Calculated properties

[r2SCAN+rVV10] CuBaO₂ [#152]: volume = 16.0 Å^3/atom
[HSE06] Y₄BSe₃ [#65]: bulk modulus = 80 GPa
[r2SCAN+SOC] InTi₃N [#12]: formation energy from the elements = -0.96 eV/atom
[r2SCAN+SOC] Rh₃Mg₂Si [#65], (010) surface, 19.0 Å film: DOS within ~0.2 eV of EF = 0.297 states/eV per atom
[r2SCAN+SOC] Ga₅IrZr₃ [#157], Ga-site Sn (12-fold site), 1 in 15 (remark: doubtful: it includes the strain energy of another functional's geometry): substitution energy E_sub = 1.05 eV
[vdW-DF-C09] AlIrLa [#189]: DOS within ~0.2 eV of EF = 0.733 states/eV per atom
[PBEsol] CdTiO3 [Pmc21], Zr substituting for Ti, 1 in 8: calculated widest DOS gap near the Fermi level EF = 2.392 eV, calculated E_LUMO − E_HOMO = 2.392 eV; vs experimental value: undoped CdTiO3 (phase not stated): band gap = 2.8 eV
[HSE06] CuAg₂Mg [#225], (110) surface, 4.4 Å film (remark: doubtful: it includes the strain energy of another functional's geometry): surface formation energy = 0.89 J/m²
[HSE06] Al₄AgNi₃ [#123] (remark: doubtful: it includes the strain energy of another functional's geometry): formation energy from the elements = -0.56 eV/atom
[r2SCAN] Rh₃W [#194], W-site Re, 16.7% Re: DOS within ~0.4 eV of EF = 0.744 states/eV per atom
[LDA] MgCd2S2Se [Cm], neutral Mg interstitial, 36-atom cell, from the pure elements (remark: doubtful: it includes the strain energy of another functional's geometry): formation enthalpy = 0.99 eV
[GFN1-xTB (tight binding)] WNbS₂Se₂ [#8]: DOS within ~0.4 eV of EF = 0.622 states/eV per atom
[HISS] Co₄TiGe₆ [#121]: DOS within ~0.4 eV of EF = 0.318 states/eV per atom
[HSE06] In7GaSe8, neutral In vacancy (site 3 of 3) in a sheet, 32-atom cell (remark: doubtful): total spin magnetic moment of the cell = 0.000 Bohr magnetons, maximum atom-resolved spin moment = 0.000 Bohr magnetons
[PBEsol+DMFT] Rh₂MnZr [#225]: maximum PM-phase persistent d-shell moment = 3.980 Bohr magnetons, maximum short-time (τ = 0) d-shell moment = 4.075 Bohr magnetons
[r2SCAN] HfRaO₃ [#221], neutral Ra-on-Hf antisite, 35-atom cell: total spin magnetic moment of the cell = 1.998 Bohr magnetons, maximum atom-resolved spin moment = 0.325 Bohr magnetons